DFT results

Compound, Space group, Theory, DD-r2SCANH minimum direct gap minus fundamental gap [eV]
monoclinic TlAl2TeBr5, Pm, DD-r2SCANH with spin-orbit coupling, 0.00
monoclinic Cs2Hf2O5, C2/m, DD-r2SCANH with spin-orbit coupling, 0.00
beta-sodium metavanadate, Pnma, DD-r2SCANH, 0.06
orthorhombic bismuth metasilicate, Cmc2_1, DD-r2SCANH with spin-orbit coupling, 0.07
cubic perovskite cesium cadmium fluoride, -, DD-r2SCANH with spin-orbit coupling, 1.31
Na3P7, R3c, DD-r2SCANH, 0.20
orthorhombic ZnAlF5, Immm, DD-r2SCANH with spin-orbit coupling, 0.03
monoclinic Na3LaI6, C2, DD-r2SCANH with spin-orbit coupling, 0.24